First-principles data

PBEsol (partly with r2SCAN force constants) + T-matrix and Boltzmann transport run on zinc blende CSi, ruthenium dopant on a silicon site (RuSi), neutral (remark: the same calculation in r2SCAN missed its lab check; may not be converged in the phonon mesh; from a small supercell, whose images affect the defect strongly) finished: κ_L at room temperature with 1 × 10¹⁷ defects/cm³ = 478 W m⁻¹ K⁻¹, κ_lat(300 K) at a defect concentration of 1×10¹⁸ cm⁻³ = 451 W m⁻¹ K⁻¹, lattice heat conductivity for 1 × 10¹⁹ defects per cubic centimeter at room temperature = 365 W m⁻¹ K⁻¹, phonon thermal conductivity at room temperature and a defect density of 1 × 10²⁰ cm⁻³ = 202 W m⁻¹ K⁻¹